| Compound | Symmetry | Method | Remark | Energy relative to the Imma order [meV/atom] |
|---|---|---|---|---|
| SnPtS4 | P2/c | LAK | doubtful: it includes the strain energy of another functional's geometry | -10.21 |